Calculated properties

At the HSE06 level, a substitutional Si impurity at the As site (Si$_{\mathrm{As}}$) in In$_{2}$AlP$_{2}$As (P3m1) (1 in 4) (remark: doubtful) shows a theoretical width of the largest electronic gap close to E$_{F}$ of 1.073 eV, a total magnetic moment per cell of 0.000 Bohr magnetons and a largest atomic spin magnetic moment of 0.000 Bohr magnetons.
At the PBE level, ordered Sn$_{0.4}$Ge$_{0.6}$(1 0 0) (C2/m) (12.5 Å film, hydrogen-capped) shows an ionization potential of 4.52 eV.
At the LDA level, a (110)-oriented film of gallium phosphide (GaP) (about 8 Å thick, with As for the outermost P) shows an electron affinity (EA) of 4.30 eV.
At the PBEsol level, a neutral Ge vacancy (next to 3 Ge and 1 Sn) in SnGe3 (R3m) (28-atom cell) shows an average outward displacement of the defect's nearest neighbors of -0.507 Å and a largest atomic shift in the host crystal of 2.085 Å.
According to HSE06@PBE, the (11-20) surface of anti-CdCl2-type Cs2O (R-3m) (14.4 Å film) has an ionization potential of 3.27 eV.
According to PBEsol, the (1 0 0) face of calcium manganese cobalt phosphide (CaMnCoP$_{2}$) (I-4m2) (7.6 Å film) (remark: doubtful) has a surface formation energy of 2.03 J m-2.
At the PBEsol level, a substitutional As impurity at the Pb site (As$_{\mathrm{Pb}}$) in intermetallic Ca$_{2}$Au$_{2}$Pb (P4/mbm) (1 in 6) shows an energy of substitution of -0.15 eV.
According to PBE, ordered Ga$_{0.4}$Al$_{0.6}$As$_{0.4}$P$_{0.6}$ (Cm) (remark: doubtful) has an electron effective mass of 0.37 m0.
According to PBE0, zinc-blende SnC (F-43m) has a theoretical width of the largest electronic gap close to E$_{F}$ of 2.491 eV and a theoretical HOMO-LUMO energy gap ΔE$_{HL}$ of 2.491 eV.
According to SCAN, gallium telluride (Ga$_{3}$Te$_{4}$) (Fd-3m) (remark: doubtful: it includes the strain energy of another functional's geometry) has a formation energy from the elements of -0.14 eV/atom.
According to HSE06@PBE, ordered CdSe$_{0.25}$Te$_{0.75}$(0 1 0) (Cm) (4.6 Å film) has an electron affinity (EA) of 3.29 eV.
At the PBE level, a neutral missing S atom (V$_{\mathrm{S}}$) in ordered W$_{0.5}$Mo$_{0.5}$S$_{0.5}$Te$_{1.5}$ (P3m1) (24-atom cell, from the pure elements) (remark: doubtful: it includes the strain energy of another functional's geometry) shows a formation energy of 3.15 eV.
According to PBE, a neutral missing S atom (V$_{\mathrm{S}}$) in a sheet of HfSTe (36-atom cell) has a thickness between the outermost atoms of 3.441 Å, an average outward displacement of the defect's nearest neighbors of 0.457 Å and a largest atomic shift in the host crystal of 0.457 Å.
At the PBEsol level, δ-AuSn (P6$_{3}$/mmc) shows a near-Fermi-level density of states (DOS, window half-width ≈ 0.4 eV) of 0.338 states/eV per atom.
According to PBE, a neutral missing Te atom (V$_{\mathrm{Te}}$) in rock-salt BaTe (Fm-3m) (32-atom cell) has a total magnetic moment per cell of 0.000 Bohr magnetons and a largest atomic spin magnetic moment of 0.000 Bohr magnetons.
At the PBEsol level, the (100) surface of Ga2AlP3 (Imm2) (3.9 Å film) shows a surface formation energy of 0.74 J m-2.
According to PBE+D3(BJ), NbMo2S3Se3 (Cm) has a theoretical band gap E$_{g}$ of 0.00 eV.
In experiments on HfO2 (phase not stated), the band gap is 5.93 eV. At the HSE06@PBE level, hafnium oxide (HfO$_{2}$) (Pbca) shows a theoretical band gap E$_{g}$ of 5.87 eV.
At the r2SCAN level, a neutral missing Sb atom (V$_{\mathrm{Sb}}$) in ordered In$_{0.5}$Al$_{0.5}$P$_{0.5}$Sb$_{0.5}$ (P3m1) (36-atom cell) shows a theoretical width of the largest electronic gap close to E$_{F}$ of 0.635 eV and a theoretical HOMO-LUMO energy gap ΔE$_{HL}$ of 0.000 eV.
According to PBEsol, mercury indium telluride (Hg$_{5}$In$_{2}$Te$_{8}$) (I-4m2) has a lattice constant a of 9.051 Å and a c-axis lattice parameter of 12.64 Å.
According to SevenNet-0 (machine-learned potential), neutral interstitial H (H$_{\mathrm{i}}$) in Ruddlesden–Popper Sr$_{3}$Ir$_{2}$O$_{7}$ (Ccce) (48-atom cell, from the pure elements) has a formation energy of -0.06 eV.
According to PBE, a neutral missing Al atom (V$_{\mathrm{Al}}$) (site 1 of 3) in intermetallic InAl$_{5}$ (C2/m) (36-atom cell) has an average outward displacement of the defect's nearest neighbors of -0.068 Å and a largest atomic shift in the host crystal of 0.572 Å.
When TiO2 (rutile, P42/mnm) is measured, the mean surface energy is 2.2 J/m² (anhydrous surface). At the TPSS level, rutile TiO$_{2}$(1 1 0) (P4$_{2}$/mnm) (13.1 Å film) (remark: doubtful: it includes the strain energy of another functional's geometry) shows a surface formation energy of 0.57 J m-2.
According to AM05, Pb$_{3}$Ge$_{8}$Si$_{3}$ (Cm) has a near-Fermi-level density of states (DOS, window half-width ≈ 0.4 eV) of 0.140 states/eV per atom.
As measured, Bi2Te3 (R-3m) has an ionisation energy of 5.3 eV (photoemission threshold). At the r2SCAN level, a two-dimensional crystal of rhombohedral Bi$_{2}$Te$_{3}$ (1 layer) shows an ionization potential of 5.60 eV.
According to MACE-MPA-0 (machine-learned potential), intermetallic Co$_{4}$Ag$_{3}$Pd (R-3m) (remark: doubtful: the cell and its end members may not have kept one structure) has a formation energy referenced to the R-3m phases of CoAg and CoPd of 11.11 meV/atom.
At the rev-vdW-DF2 level, Pt2SSe3 (Pm) shows a near-Fermi-level density of states (DOS, window half-width ≈ 0.2 eV) of 0.195 states/eV per atom.
According to PBE0@PBE, a (11-20) film of GeTe (about 10 Å thick, with Pb for the outermost Ge) (remark: doubtful: the step to a band edge, which was taken from another method's bands, may not hold here) has an ionization potential of 4.46 eV.
Measurements on Ag (Fm-3m) find a mean surface energy of 1.14 J/m² (crystal-vapour). According to PBEsol, the (111) surface of Ag (Fm-3m) (7.0 Å film) has a surface formation energy of 0.96 J m-2.
At the LDA level, a neutral Cu antisite on the Al site (Cu$_{\mathrm{Al}}$) (next to 3 Cu and 3 Pt) in intermetallic PtCuAl$_{3}$ (P3m1) (30-atom cell, from the pure elements) (remark: doubtful: it includes the strain energy of another functional's geometry) shows a formation energy of 0.74 eV.
At the PBE level, the (111) surface of L12 MnZn3 (Pm-3m) (8.8 Å film) (remark: not the ground state) shows a surface formation energy of 1.03 J m-2.
At the PBE level, a neutral Cu antisite on the Al site (Cu$_{\mathrm{Al}}$) (next to 11 Al and 1 Cu) in intermetallic CuAl$_{7}$ (Cmmm) (32-atom cell) shows an average outward displacement of the defect's nearest neighbors of -0.050 Å and a largest atomic shift in the host crystal of 0.155 Å.